Simulation summary

1. VW (Fd-3m), +1.5% biaxial strain in the (111) plane, other dimensions held: PBEsol minimum optical phonon frequency ω_min at the Γ point (imaginary modes negative) 182.5 cm^-1